First-principles data

[DD-RSH-CAM] silicon carbodiimide nitride (Si2CN4) (Aea2), Pd_i defect (remark: a lower state may be missing; this method missed its lab check on levels): no-phonon line energy for hole trapping by the defect in charge state 0 = 3.76 eV, E_rel (h⁺ capture at q = 0) = 1.69 eV, average vibrational quantum for hole capture by a center of charge 0 = 68 meV, classical activation barrier to radiationless hole capture at a centre of charge 0 = 0.64 eV, PL peak position for radiative hole capture by the 0 charge state = 2.08 eV, emission linewidth at 300 K for hole capture by the 0 charge state = 0.86 eV
[r2SCAN with HSE06 band edges] ordered Ga0.875Al0.125As (F-43m), Nb_Al defect, alloy with ordered site occupancies: zero-phonon line for electron capture in charge state +1 = 1.13 eV, relaxation energy for electron capture in charge state +1 = 0.10 eV, FWHM at 300 K of the luminescence from electron capture by a centre of charge +1 = 0.17 eV
[r2SCAN with HSE06 band edges] Zn4SeS3 (P-43m), interstitial Fe, an ordered alloy (remark: a lower state may be missing): zero-phonon line for electron capture in charge state +2 = 1.90 eV, relaxation energy for electron capture in charge state +2 = 0.42 eV, average phonon energy for electron capture in charge state +2 = 24 meV, lower limit of the Huang-Rhys parameter for electron capture at q = +2 = 17.6, classical barrier height Eb for radiationless electron capture at defect charge +2 = 1.31 eV, FWHM at 300 K of the luminescence from electron capture by a centre of charge +2 = 0.36 eV
[HSE06 hybrid DFT] YAG (yttrium aluminium garnet) (Ia-3d), Ba_Y defect (remark: a lower state may be missing; not checked against measurements): zero-phonon line for electron capture in charge state 0 = 5.30 eV, relaxation energy for electron capture in charge state 0 = 1.02 eV, average phonon energy for electron capture in charge state 0 = 65 meV, lower limit of the Huang-Rhys parameter for electron capture at q = 0 = 15.7, classical barrier height Eb for radiationless electron capture at defect charge 0 = 4.48 eV, emission peak energy for radiative electron capture in charge state 0 = 4.28 eV
[r2SCAN+rVV10 with HSE06 band edges] ordered Ga0.5Al0.5Sb (P-4m2), Rh_Al defect, alloy with ordered site occupancies (remark: a lower state may be missing): zero-phonon line for electron capture in charge state +1 = 0.68 eV
[r2SCAN+rVV10 with HSE06 band edges] MgZnSe2 (P-4m2), interstitial Ni, an ordered alloy (remark: a lower state may be missing): no-phonon line energy for hole trapping by the defect in charge state 0 = 1.71 eV, E_rel (h⁺ capture at q = 0) = 0.35 eV, average vibrational quantum for hole capture by a center of charge 0 = 29 meV, lower-bound Huang-Rhys factor for capture of a hole by the defect with charge 0 = 12.0, classical activation barrier to radiationless hole capture at a centre of charge 0 = 1.32 eV, emission linewidth at 300 K for hole capture by the 0 charge state = 0.33 eV
[DD-RSH-CAM] MgZn7Se8 (F-43m), Sb on Se's site, an ordered alloy, on the 16e site with 4 Zn neighbours at a mean 2.47 Å (remark: this method missed its lab check on levels): zero-phonon line for electron capture in charge state 0 = 1.73 eV, relaxation energy for electron capture in charge state 0 = 0.45 eV, average phonon energy for electron capture in charge state 0 = 23 meV, lower limit of the Huang-Rhys parameter for electron capture at q = 0 = 19.4, classical barrier height Eb for radiationless electron capture at defect charge 0 = 0.91 eV, emission peak energy for radiative electron capture in charge state 0 = 1.28 eV
[HSE06 hybrid DFT] zircon-type hafnium(IV) silicate, Cu_Hf defect (remark: this method missed its lab check on levels): no-phonon line energy for hole trapping by the defect in charge state -3 = 5.31 eV, E_rel (h⁺ capture at q = -3) = 0.96 eV, average vibrational quantum for hole capture by a center of charge -3 = 79 meV, lower-bound Huang-Rhys factor for capture of a hole by the defect with charge -3 = 12.2, classical activation barrier to radiationless hole capture at a centre of charge -3 = 4.90 eV, PL peak position for radiative hole capture by the -3 charge state = 4.35 eV
[HSE06 hybrid DFT] cubic boron monoarsenide (F-43m), Ag_B defect: zero-phonon line for electron capture in charge state 0 = 1.00 eV, relaxation energy for electron capture in charge state 0 = 0.13 eV, average phonon energy for electron capture in charge state 0 = 64 meV, lower limit of the Huang-Rhys parameter for electron capture at q = 0 = 2.0, classical barrier height Eb for radiationless electron capture at defect charge 0 = 1.44 eV, emission peak energy for radiative electron capture in charge state 0 = 0.87 eV
[DD-RSH-CAM] ScAl7N8 (Cm), B on Sc's site, an ordered alloy: zero-phonon line for electron capture in charge state +1 = 4.45 eV, relaxation energy for electron capture in charge state +1 = 1.39 eV, average phonon energy for electron capture in charge state +1 = 63 meV, lower limit of the Huang-Rhys parameter for electron capture at q = +1 = 22.1, classical barrier height Eb for radiationless electron capture at defect charge +1 = 1.69 eV, emission peak energy for radiative electron capture in charge state +1 = 3.06 eV
[r2SCAN with HSE06 band edges + a polaron self-interaction correction] zinc-blende ZnS, Cu_Zn defect (remark: this method missed its lab check on levels): zero-phonon line for electron capture in charge state 0 = 1.86 eV, relaxation energy for electron capture in charge state 0 = 0.24 eV, average phonon energy for electron capture in charge state 0 = 26 meV, lower limit of the Huang-Rhys parameter for electron capture at q = 0 = 9.5, classical barrier height Eb for radiationless electron capture at defect charge 0 = 2.66 eV, FWHM at 300 K of the luminescence from electron capture by a centre of charge 0 = 0.28 eV
[DD-RSH-CAM] luzonite Ga0.75Al0.25As (P-43m), Bi_Ga defect, alloy with ordered site occupancies: zero-phonon line for electron capture in charge state +1 = 0.97 eV, relaxation energy for electron capture in charge state +1 = 0.13 eV, average phonon energy for electron capture in charge state +1 = 29 meV, lower limit of the Huang-Rhys parameter for electron capture at q = +1 = 4.5, classical barrier height Eb for radiationless electron capture at defect charge +1 = 1.34 eV, emission peak energy for radiative electron capture in charge state +1 = 0.84 eV
[DD-RSH-CAM] gallium(III) antimonide (GaSb), Nb_Ga defect (remark: an unsure finite-size correction): no-phonon line energy for hole trapping by the defect in charge state -1 = 0.75 eV, E_rel (h⁺ capture at q = -1) = 0.36 eV, PL peak position for radiative hole capture by the -1 charge state = 0.39 eV
[HSE06 hybrid DFT] rutile germanium(IV) oxide, Cu_i defect (remark: a lower state may be missing; this method missed its lab check on levels): no-phonon line energy for hole trapping by the defect in charge state +1 = 2.58 eV, E_rel (h⁺ capture at q = +1) = 1.69 eV, average vibrational quantum for hole capture by a center of charge +1 = 58 meV, classical activation barrier to radiationless hole capture at a centre of charge +1 = 0.12 eV, PL peak position for radiative hole capture by the +1 charge state = 0.89 eV, emission linewidth at 300 K for hole capture by the +1 charge state = 0.82 eV
[r2SCAN with HSE06 band edges] Al8SbAs7 (F-43m), Re on Al's site, an ordered alloy, on the 16e site with 3 As + 1 Sb neighbours at a mean 2.49 Å: zero-phonon line for electron capture in charge state +1 = 0.90 eV, relaxation energy for electron capture in charge state +1 = 0.10 eV, FWHM at 300 K of the luminescence from electron capture by a centre of charge +1 = 0.17 eV
[HSE06 hybrid DFT] cubic Sc2O3 (Ia-3), Ag on Sc's site, on the 8a site with 6 O neighbours at a mean 2.12 Å: zero-phonon line for electron capture in charge state -1 = 3.09 eV, relaxation energy for electron capture in charge state -1 = 1.26 eV, average phonon energy for electron capture in charge state -1 = 63 meV, lower limit of the Huang-Rhys parameter for electron capture at q = -1 = 20.1, classical barrier height Eb for radiationless electron capture at defect charge -1 = 0.66 eV, emission peak energy for radiative electron capture in charge state -1 = 1.83 eV
[r2SCAN with HSE06 band edges] cuprite (red copper oxide), vanadium on the Cu site (remark: a charge may not be stable; this method missed its lab check on levels): no-phonon line energy for hole trapping by the defect in charge state 0 = 1.33 eV, E_rel (h⁺ capture at q = 0) = 0.12 eV, average vibrational quantum for hole capture by a center of charge 0 = 47 meV, classical activation barrier to radiationless hole capture at a centre of charge 0 = 3.17 eV, emission linewidth at 300 K for hole capture by the 0 charge state = 0.20 eV
[DD-RSH-CAM] tetragonal PbTiO3 (P4mm), Re on Ti's site: no-phonon line energy for hole trapping by the defect in charge state 0 = 2.00 eV, E_rel (h⁺ capture at q = 0) = 1.12 eV, average vibrational quantum for hole capture by a center of charge 0 = 77 meV, lower-bound Huang-Rhys factor for capture of a hole by the defect with charge 0 = 14.5, classical activation barrier to radiationless hole capture at a centre of charge 0 = 0.18 eV, PL peak position for radiative hole capture by the 0 charge state = 0.89 eV
[r2SCAN with HSE06 band edges + a polaron self-interaction correction] ordered Hf0.5Zr0.5O2 (Cmmm), K_Zr defect: zero-phonon line for electron capture in charge state -2 = 4.20 eV, relaxation energy for electron capture in charge state -2 = 1.44 eV, average phonon energy for electron capture in charge state -2 = 52 meV, lower limit of the Huang-Rhys parameter for electron capture at q = -2 = 27.9, classical barrier height Eb for radiationless electron capture at defect charge -2 = 1.32 eV, FWHM at 300 K of the luminescence from electron capture by a centre of charge -2 = 0.74 eV
[HSE06 hybrid DFT] gamma-indium(II) selenide, Fe_i defect (remark: a lower state may be missing; this method missed its lab check on levels): no-phonon line energy for hole trapping by the defect in charge state +1 = 0.68 eV, E_rel (h⁺ capture at q = +1) = 0.14 eV, PL peak position for radiative hole capture by the +1 charge state = 0.54 eV, emission linewidth at 300 K for hole capture by the +1 charge state = 0.20 eV
[r2SCAN+rVV10 with HSE06 band edges] Al4Sb3As (P-43m), interstitial H, an ordered alloy (remark: a lower state may be missing): no-phonon line energy for hole trapping by the defect in charge state 0 = 1.08 eV
[DD-RSH-CAM] cubic La2O3 (Ia-3), interstitial Ti (remark: a lower state may be missing; this method missed its lab check on levels): no-phonon line energy for hole trapping by the defect in charge state +3 = 3.83 eV, E_rel (h⁺ capture at q = +3) = 1.46 eV, average vibrational quantum for hole capture by a center of charge +3 = 69 meV, lower-bound Huang-Rhys factor for capture of a hole by the defect with charge +3 = 21.2, classical activation barrier to radiationless hole capture at a centre of charge +3 = 0.96 eV, PL peak position for radiative hole capture by the +3 charge state = 2.37 eV
[DD-RSH-CAM] Al7BN8 (Cm), interstitial Cr, an ordered alloy (remark: a lower state may be missing; this method missed its lab check on levels): no-phonon line energy for hole trapping by the defect in charge state 0 = 3.66 eV, E_rel (h⁺ capture at q = 0) = 1.29 eV, PL peak position for radiative hole capture by the 0 charge state = 2.37 eV, emission linewidth at 300 K for hole capture by the 0 charge state = 0.73 eV
[r2SCAN with HSE06 band edges] alpha-gallium sesquioxide, Au_i defect (remark: a lower state may be missing; an unsure finite-size correction; a charge may not be stable; the guest may have taken a host atom's site): no-phonon line energy for hole trapping by the defect in charge state +2 = 2.36 eV, E_rel (h⁺ capture at q = +2) = 1.01 eV, average vibrational quantum for hole capture by a center of charge +2 = 52 meV, lower-bound Huang-Rhys factor for capture of a hole by the defect with charge +2 = 19.3, classical activation barrier to radiationless hole capture at a centre of charge +2 = 0.45 eV, emission linewidth at 300 K for hole capture by the +2 charge state = 0.62 eV
[DD-RSH-CAM] tetragonal magnesium difluoride, Be_Mg defect: zero-phonon line for electron capture in charge state +1 = 10.29 eV, relaxation energy for electron capture in charge state +1 = 2.40 eV, average phonon energy for electron capture in charge state +1 = 56 meV, lower limit of the Huang-Rhys parameter for electron capture at q = +1 = 42.5, classical barrier height Eb for radiationless electron capture at defect charge +1 = 6.48 eV, emission peak energy for radiative electron capture in charge state +1 = 7.89 eV
[r2SCAN with HSE06 band edges] magnesium aluminium oxide spinel, Bi_Mg defect: zero-phonon line for electron capture in charge state +2 = 5.53 eV, relaxation energy for electron capture in charge state +2 = 0.88 eV, average phonon energy for electron capture in charge state +2 = 91 meV, lower limit of the Huang-Rhys parameter for electron capture at q = +2 = 9.7, classical barrier height Eb for radiationless electron capture at defect charge +2 = 6.11 eV, FWHM at 300 K of the luminescence from electron capture by a centre of charge +2 = 0.69 eV
[r2SCAN with HSE06 band edges] GaAl3P4 (P-43m), interstitial Co, an ordered alloy (remark: a lower state may be missing): no-phonon line energy for hole trapping by the defect in charge state 0 = 1.69 eV, E_rel (h⁺ capture at q = 0) = 0.34 eV, emission linewidth at 300 K for hole capture by the 0 charge state = 0.32 eV
[DD-RSH-CAM] cadmium(II) telluride (CdTe), P_i defect (remark: a lower state may be missing; a charge may not be stable; this method missed its lab check on levels): no-phonon line energy for hole trapping by the defect in charge state 0 = 1.11 eV, E_rel (h⁺ capture at q = 0) = 0.89 eV
[r2SCAN+rVV10 with HSE06 band edges] ordered GeSe0.75S0.25 (P-1), Rh_Ge defect, ordered alloy, host site 2i (neighbors: 1 × S, 2 × Se, ⟨d⟩ = 2.53 Å) (remark: a lower state may be missing): no-phonon line energy for hole trapping by the defect in charge state -1 = 0.74 eV, E_rel (h⁺ capture at q = -1) = 0.30 eV, average vibrational quantum for hole capture by a center of charge -1 = 16 meV, lower-bound Huang-Rhys factor for capture of a hole by the defect with charge -1 = 18.8, classical activation barrier to radiationless hole capture at a centre of charge -1 = 0.17 eV, emission linewidth at 300 K for hole capture by the -1 charge state = 0.30 eV
[r2SCAN+rVV10 with HSE06 band edges] BiSbTe3 (P2/m), Co_Sb defect, alloy with ordered site occupancies (remark: an unsure finite-size correction; a charge may not be stable; this method missed its lab check on levels): no-phonon line energy for hole trapping by the defect in charge state -2 = 0.42 eV, E_rel (h⁺ capture at q = -2) = 0.09 eV, emission linewidth at 300 K for hole capture by the -2 charge state = 0.16 eV
[HSE06 hybrid DFT] ordered In0.25Al0.75P (P-43m), Rh_Al defect, alloy with ordered site occupancies: no-phonon line energy for hole trapping by the defect in charge state -1 = 1.49 eV, E_rel (h⁺ capture at q = -1) = 0.21 eV, average vibrational quantum for hole capture by a center of charge -1 = 37 meV, lower-bound Huang-Rhys factor for capture of a hole by the defect with charge -1 = 5.7, classical activation barrier to radiationless hole capture at a centre of charge -1 = 1.98 eV, PL peak position for radiative hole capture by the -1 charge state = 1.28 eV
[r2SCAN with HSE06 band edges + a polaron self-interaction correction] Zn2SnO4 (P4122), W on Sn's site: no-phonon line energy for hole trapping by the defect in charge state +1 = 2.27 eV, E_rel (h⁺ capture at q = +1) = 0.80 eV, average vibrational quantum for hole capture by a center of charge +1 = 69 meV, lower-bound Huang-Rhys factor for capture of a hole by the defect with charge +1 = 11.4, classical activation barrier to radiationless hole capture at a centre of charge +1 = 0.69 eV, emission linewidth at 300 K for hole capture by the +1 charge state = 0.59 eV